Computed values

The Al$_{Si}$–H$_{i}$ center in α-quartz SiO$_{2}$ (charge +1, spin 1/2, about C1 symmetry, nucleus: Si with 4 O at 1.59 to 1.67 Å, 1.67 Å from the atom with the most spin) was studied in PBEsol on HSE06 geometries (remark: HSE06, which gave the structure, may spread the hole too far), where its net spin on the atom (in its Voronoi cell) equals -0.007 electrons.

Within r2SCAN on r2SCAN+rVV10 geometries, a C atom (bonded to 2 H, C and I) of intact adsorbed EtI on amorphous HfO2 with 6.7 OH per nm² (coverage 0.84 per nm²) (remark: one small patch, and a learned potential made the glass) is found to have a Bader charge of C (ground state) of -0.18 e, a Bader charge of C (with the core hole, counting its charge) of -1.09 e and an adsorbate's gain of Bader electrons with the core hole (which overstates the charge transfer) of 0.13.

Within rev-vdW-DF2, the reaction Ru(dmbd)(CO)2* → Ru(dmbd)(CO)* + CO* on Al-terminated RuAl(100) (dmbd: 2,3-dimethylbutadiene) (remark: this method puts whole depositions too far uphill) is found to have a reaction energy (each species adsorbed separately) of -0.13 eV.

Within PBEsol on HSE06 geometries, the point defect Cr$_{i}$ in Si-I (charge +1, spin 5/2, about Td symmetry, nucleus: Cr with 10 Si at 2.47 to 2.76 Å, part of the defect and with the most spin) is found to have a net spin on the atom (in its Voronoi cell) of 3.280 electrons.